According to r2SCAN+U+rVV10, CaCo2Mn4O12 (C2) has a ⟨q_Bader⟩(Ca) of 1.65 e, a ⟨q_Bader⟩(Co) of 1.49 e, a ⟨q_Bader⟩(Mn) of 1.98 e and a ⟨q_Bader⟩(O) of -1.05 e.